## BiAlMg<sub>2</sub>O<sub>6</sub> (space group #146)
WC results
computed E<sub>g</sub>: 1.84 eV